Computed values

Calculations on the band of the Mo-O stretch of OH bonded to Mo (mixed with the motion of the slab's own bonds; one mode per cell) at the reacting site after the step O-MoCl3(OH)* + H2O → O-MoCl2(OH)2* + HCl (earlier: MoCl5 binds at O-H and loses Cl as HCl, then H2O replaces the grafted group's Cl with OH, releasing HCl) on OH-terminated α-cristobalite SiO2(101) with 4.9 single Si-OH groups per nm² (1.6 nm² per periodic cell) with GGA-PBEsol (remark: such values missed their lab check in r2SCAN+rVV10; the product may have lower forms; less sure, as it couples to atoms that were held) yield a harmonic wavenumber of 682 cm-1.